compound  space group  method  conduction-band effective mass [m_0]
Y2Te3  P-1  r²SCAN+rVV10  0.66
CuBrCl  Cmc21  r²SCAN+rVV10  8.60
CsLiZn2Cl6  C2/c  r²SCAN+rVV10  0.53
leonardsenite (MgAlF$_{5}$·2H$_{2}$O)  -  DFT-r2SCAN  0.56
Ba$_{6}$As$_{3}$Br$_{2}$Cl  #164  r²SCAN+rVV10  0.46
Cr$_{2}$Ti$_{3}$VP$_{6}$O$_{24}$  #1  r²SCAN+U  38.00
K$_{2}$HgZn$_{2}$Se$_{4}$ (potassium mercury zinc selenide)  #12  r²SCAN+rVV10  0.84
AuRhF$_{6}$ (gold rhodium fluoride)  #12  r²SCAN+rVV10  1.30
CsCo$_{2}$PaO$_{6}$ (cesium cobalt protactinium oxide)  #63  r²SCAN+U  15.00
CrCsP$_{2}$Se$_{6}$S  #5  r²SCAN+rVV10  1.40
RbMnC$_{2}$O$_{6}$  #2  r²SCAN+U  15.00
Ag2InGaO4  P-3m1  DFT-r2SCAN  0.33